## W diffusion along the Σ17 (530)[001] symmetric tilt grain boundary in bcc Mo
RPBE results
remark: the same calculation in r2SCAN missed its lab check
segregation energy relative to the most stable site in bulk Mo (negative = favourable): 0.01 eV

## O diffusion along the coincidence interface of Mo(110) with N-terminated TiN(111), matched at 14:13 surface cells, rotated by 0.8°, TiN strained by 0.2% and -2.7%
PBEsol results
remark: the same calculation in r2SCAN missed its lab check; an idealized interface
segregation energy relative to the most stable site in bulk Mo (negative = favourable): -1.88 eV

## C diffusion along the coincidence interface of Mo(110) with N-terminated wurtzite AlN(000-1), matched at 6:5 surface cells, rotated by 19.5°, AlN strained by 1.4% and -0.6%
RPBE results
remark: the same calculation in r2SCAN missed its lab check; an idealized interface; some host atoms leave their sites in the lowest form
segregation energy relative to the most stable site in bulk Mo (negative = favourable): -1.17 eV

## C diffusion along the coincidence interface of Mo(110) with Si-terminated 3C-SiC(111), matched at 6:5 surface cells, rotated by 19.5°, SiC strained by 2.3% and 0.2%
r²SCAN results
remark: this method missed its lab check; an idealized interface
segregation energy relative to the most stable site in bulk Mo (negative = favourable): -1.55 eV